DFT results

compound & symmetry & case & method & theoretical band gap [eV] & observed \\
\hline
Li2PbS3 & Imm2, No. 44 & in the unit cell of Li2SnS3 & hybrid DFT (HSE06) & 2.01 & - \\
RbCd4P2Sb & R-3m, No. 166 & - & r²SCAN+rVV10 & 0.15 & - \\
chalcopyrite BeSiAs2 & - & - & GW (G₀W₀@r²SCAN) & 1.64 & - \\
α-quartz SiO2 & P3221 & - & DD-PBE0 & 10.35 & band gap = 9.0 eV (quartz, approximate) \\
Zr2AgAl & Pmmm, No. 47 & - & hybrid DFT (HSE06) & 0.00 & - \\
Ti2NiAl8 & P4/mmm, No. 123 & in the unit cell of Zr2NiAl8 & hybrid DFT (HSE06) & 0.00 & - \\
InSeH & P1, No. 1 & - & MGGAC & 2.31 & - \\
LiAuH2 & R-3m, No. 166 & - & DFT (r2SCAN) & 0.71 & - \\